We ran rev-vdW-DF2 on cyclo[CH2CH2CH2CH2CH]* + * → cyclo[CH2CH2CH2CHCH]* + H* over Ru(0001) and found that its length of the breaking C-H bond in the transition state is 1.44 Å, its magnitude of the imaginary frequency at the transition state in the rigid-slab approximation is 728 cm^-1, its net adsorbate charge at the transition state from Bader analysis is -0.18 e and its ZPE correction to the forward barrier is -0.10 eV.